{"formula": "a-InGaZnO4 model prepared by cooling at 3 K/ps", "case": "In atom (neighbours O at 2.10, 2.12, 2.17, 2.21 and 2.41 Å; nearest metal In at 3.18 Å; 2.02 Å from the defect) at an O vacancy (charge +1; the missing O was bonded to 2 In and 1 Zn; nearest metals Zn at 1.9 Å, In at 2.0 Å, In at 2.0 Å, Ga at 3.3 Å and Zn at 3.6 Å)", "xc": "LAK on r2SCAN geometries", "remark": "a learned potential made the glass; this form is never the stable one in HSE06", "net s spin on the atom (in its PAW sphere) [electrons]": 0.043, "net p spin on the atom (in its PAW sphere) [electrons]": 0.029, "net d spin on the atom (in its PAW sphere) [electrons]": 0.007}